rev-vdW-DF2 predicts that MoN [P6₃/mmc] has a theoretical band gap of 0.00 eV. In experiments on MoN (hexagonal, ordered, P63mc), the band gap is 0 eV (a metal, no gap). MACE-MPA-0 (machine-learned potential) gives SrMgIn₂ [Fm3̄m] a formation energy of -0.28 eV/atom. r2SCAN predicts that PbCd₃Zn₂Se₆ [Cm] has a mean distance from Cd to its 4 nearest neighbours of 2.666 Å. BEEF-vdW predicts that Ba₂RuRhGe₂ [P4̄m2] has a formation energy of -0.57 eV/atom.